Simulation summary

* transition state 2 for Ti-N bond breaking by aqueous HF in the oxidized Ti-nitride surface model cluster TiF$_{3}$-NHTi(OH)$_{3}$, 3 further explicit waters, etchant at 1 mol/L, a path on which the metal first binds the new group; at this point: Ti-N breaks: ωB97M-V/SMD//B3LYP-D4 Ti-N Wiberg bond order (bond to the leaving group) 0.06, intrinsic atomic orbital partial charge on the central titanium atom 1.66 e, IAO atomic charge on the departing N atom -0.86 e
* third transition state in the aqueous cleavage of the Ti-N bond of Ti(NH2)3-NHTi(NH2)3 (a cluster model of a nitrogen-rich nitride of Ti) by HO2⁻ (keeping its O-O bond), 3 further explicit waters, etchant at 1 mol/L, a path on which the metal first binds the new group; at this point: H transfer: ωB97M-V/SMD//B3LYP-D4 Ti-N Wiberg bond order (bond to the leaving group) 0.48, intrinsic atomic orbital partial charge on the central titanium atom 1.33 e, IAO atomic charge on the departing N atom -0.95 e
* TS1 for aqueous NH$_{3}$ cleavage of the Ti-N bond in Ti(OH)$_{3}$-NHTi(OH)$_{3}$, a cluster for the oxidised Ti nitride surface, 3 further explicit waters, etchant at 1 mol/L, a path on which the metal first binds the new group; at this point: Ti-N forms: ωB97M-V/SMD//B3LYP-D4 forming-bond Ti–N Wiberg index 0.11